Simulation summary

rev-vdW-DF2 run on adsorbed Al(CH3)2 on the Al/Cu-terminated (001) facet of the η2 phase of CuAl (lattice parameters a > c > b) finished: shortest bond from adsorbate Al to surface Al = 2.59 Å, minimum adsorbate–surface Al–Cu distance = 2.69 Å, minimum adsorbate–surface C–Al distance = 2.20 Å, largest Al-C bond length inside the adsorbate = 2.16 Å, largest C-H bond length inside the adsorbate = 1.11 Å
rev-vdW-DF2 run on Al(CH3CH(CH2)CH3)2Cl adsorbed on Al-terminated Ni2Al3(10-11) finished: shortest bond from adsorbate Al to surface Al = 2.67 Å, minimum adsorbate–surface Cl–Al distance = 2.35 Å, adsorbate Al–C bond length = 2.00 Å, adsorbate C–C bond length = 1.53 Å, adsorbate Al–Cl bond length = 2.41 Å